crystal & space group & system & method & result & observed \\
\hline
Li$_{2}$SnN$_{2}$ & P-3m1, no. 164 & - & r2SCAN & density 5.34 g/cm³; cohesive energy 3.57 eV/atom & - \\
LaAg3(PO4)3 & Fm-3c & - & r2SCAN & density 4.59 g/cm³; energy above competing phases 56 meV/atom; cohesive energy 4.93 eV/atom & - \\
Na$_{9}$W$_{2}$N$_{7}$ & R3, no. 146 & - & r2SCAN & density 3.64 g/cm³; energy above competing phases 128 meV/atom; cohesive energy 3.66 eV/atom & - \\
LaFeSiO5 & C2/c & - & r2SCAN+U & density 5.15 g/cm³; energy above competing phases 24 meV/atom & - \\
Na3In2Sn2Bi & Cmcm & - & LDA & density 5.59 g/cm³; states at Fermi level 0.175 per eV per atom & - \\
Sr$_{2}$ScSbO$_{6}$ & R-3, no. 148 & - & r2SCAN & density 5.58 g/cm³; energy above competing phases -93 meV/atom; cohesive energy 5.68 eV/atom & Sr2ScSbO6 (tetragonal): density = 5.49 g/cm³ \\
PdTlPb6 & I4/m & - & r2SCAN & density 11.10 g/cm³; cohesive energy 2.95 eV/atom; states at Fermi level 0.47 per eV per atom & - \\
MoBe$_{4}$Si & F-43m, no. 216 & - & r2SCAN & density 4.57 g/cm³; energy above competing phases 221 meV/atom; cohesive energy 4.26 eV/atom; states at Fermi level 0.45 per eV per atom & - \\
BaBi$_{2}$O$_{4}$ & P4/mmm, no. 123 & - & r2SCAN+rVV10 & density 6.68 g/cm³; cohesive energy 4.38 eV/atom & - \\
KBe$_{2}$H$_{5}$ & C2, no. 5 & NSP calculation & r2SCAN & density 1.15 g/cm³; cohesive energy 2.75 eV/atom & - \\
Bi$_{2}$TeSe$_{2}$ & P3m1, no. 156 & - & r2SCAN+rVV10 & density 7.40 g/cm³; energy above competing phases 19 meV/atom; cohesive energy 2.97 eV/atom & Bi2TeSe2 (skippenite, R-3m): density = 7.94 g/cm³ (calculated from X-ray cell) \\
TlBa$_{2}$TaO$_{6}$ & Fm-3m, no. 225 & - & r2SCAN & density 8.37 g/cm³; energy above competing phases -35 meV/atom; cohesive energy 5.77 eV/atom & - \\
KMnRhS$_{3}$ & Cmcm, no. 63 & - & r2SCAN & density 3.94 g/cm³; energy above competing phases 84 meV/atom; cohesive energy 4.01 eV/atom & - \\
LaCo$_{4}$Zn & P-6m2, no. 187 & - & r2SCAN & density 8.16 g/cm³; energy above competing phases 132 meV/atom; cohesive energy 4.04 eV/atom; states at Fermi level 0.84 per eV per atom & - \\
Li$_{2}$SeO$_{4}$·H$_{2}$O & P2$_{1}$, no. 4 & - & r2SCAN+rVV10 & density 2.67 g/cm³; energy above competing phases 1 meV/atom; cohesive energy 3.91 eV/atom & density = 2.565 g/cm³ \\
GdRhZn & Pnma, no. 62 & - & r2SCAN & density 9.51 g/cm³; cohesive energy 4.35 eV/atom; states at Fermi level 0.47 per eV per atom & - \\
KCo$_{2}$Se$_{2}$ & I4/mmm, no. 139 & - & r2SCAN & density 5.02 g/cm³; energy above competing phases 21 meV/atom; cohesive energy 3.68 eV/atom; states at Fermi level 0.42 per eV per atom & - \\
Tl$_{2}$AgBSe$_{4}$ & P-1, no. 2 & - & r2SCAN+rVV10 & density 7.09 g/cm³; cohesive energy 3.38 eV/atom & - \\
lithium metaborate & C2/c, no. 15 & - & r2SCAN+rVV10 & density 2.44 g/cm³; energy above competing phases 52 meV/atom; cohesive energy 5.96 eV/atom & LiBO2 (P21/c): density = 2.18 g/cm³ \\
Pb$_{2}$Bi$_{2}$S$_{5}$ & P-3m1, no. 164 & - & r2SCAN+rVV10 & density 7.01 g/cm³; energy above competing phases 23 meV/atom; cohesive energy 3.49 eV/atom & Pb2Bi2S5 (cosalite, Pnma): density = 7.12 g/cm³ (calculated from X-ray cell) \\
NaAg$_{2}$F$_{6}$ & P1, no. 1 & - & r2SCAN & density 4.23 g/cm³; energy above competing phases 77 meV/atom; cohesive energy 2.97 eV/atom; states at Fermi level 0.21 per eV per atom & - \\
erbium arsenide & P6$_{3}$/mmc, no. 194 & - & r2SCAN & density 8.33 g/cm³; states at Fermi level 0.075 per eV per atom & - \\
Cu3Co3O8 & P-4m2 & - & r2SCAN & density 6.14 g/cm³; energy above competing phases 39 meV/atom; cohesive energy 4.49 eV/atom; states at Fermi level 0.23 per eV per atom & - \\
YbFeB$_{4}$ & Cmmm, no. 65 & - & r2SCAN & density 8.20 g/cm³; energy above competing phases -43 meV/atom; cohesive energy 5.78 eV/atom; states at Fermi level 0.43 per eV per atom & - \\
FeAu(CN)3 & Cm & - & r2SCAN & density 3.48 g/cm³; energy above competing phases 391 meV/atom; cohesive energy 5.31 eV/atom & - \\
YCrN$_{2}$ & R-3m, no. 166 & - & r2SCAN+rVV10 & density 6.17 g/cm³; cohesive energy 5.80 eV/atom & - \\
delafossite silver aluminate & R-3m, no. 166 & - & r2SCAN+rVV10 & density 6.35 g/cm³; energy above competing phases -60 meV/atom; cohesive energy 5.38 eV/atom & - \\
Mg$_{2}$In$_{2}$Pb & I4/mmm, no. 139 & - & r2SCAN & density 6.53 g/cm³; energy above competing phases 48 meV/atom; cohesive energy 2.27 eV/atom; states at Fermi level 0.41 per eV per atom & - \\
pyroxene-type iron metagermanate & - & - & r2SCAN & density 5.18 g/cm³; energy above competing phases 65 meV/atom; cohesive energy 5.02 eV/atom & - \\
ReAlSi & I4mm, no. 107 & - & r2SCAN & density 9.92 g/cm³; energy above competing phases -113 meV/atom; cohesive energy 5.78 eV/atom & - \\
LaRhSb & Pnma & - & r2SCAN & density 8.56 g/cm³; energy above competing phases -13 meV/atom; cohesive energy 5.07 eV/atom; states at Fermi level 0.75 per eV per atom & - \\
K$_{2}$NiSb$_{2}$ & Cmcm, no. 63 & - & PBE & density 3.93 g/cm³; energy above competing phases 21 meV/atom; cohesive energy 2.72 eV/atom; states at Fermi level 0.177 per eV per atom & - \\